DFT results

Formula, Symmetry, Case, expt., Functional, Remark, Result
MnS, "R-3m, No. 166", "neutral B interstitial (B_i), 28 atoms per supercell", -, r2SCAN meta-GGA, -, calculated widest gap in the density of states around EF 0.331 eV; calculated energy of the lowest unoccupied state relative to the highest occupied state 0.331 eV
Ag, "Fm-3m, No. 225", "(001) surface, 12.0-Å-thick slab", "work function 4.64 eV (fcc, single crystal, (001) face)", r2SCAN meta-GGA, -, work function φ 4.2 eV
Rb2SiBrI5, I4mm, "(100) surface, 11.8 Å film", -, CHGNet 0.3.0 (machine-learned potential), -, surface energy σ 0.0 J/m^2
AgInTe2, "R-3m, No. 166", "(11-20) surface, 6.3-Å-thick slab", -, optB88-vdW, doubtful: it includes the strain energy of another functional's geometry, surface energy σ 0.5 J/m^2
AgY, "Pm-3m, No. 221", "(110) surface, 10.1-Å-thick slab", -, GGA-PBEsol, -, work function φ 3.4 eV
CdHgTe2, "P3m1, No. 156", "(11-20) surface, 4.6-Å-thick slab", -, LAK, -, ionisation energy 5.5 eV
Si2CGe, R3m, "(11-20) surface, 3.4 Å film", -, GGA-PBE, -, E_vac − E_CBM 4.2 eV
Cd4ZnTe5, "Cm, No. 8", "neutral Cd vacancy (V_Cd) (site 4 of 4), relative to the pure elements, supercell of 30 atoms", -, GGA-PBEsol, -, formation enthalpy 2.3 eV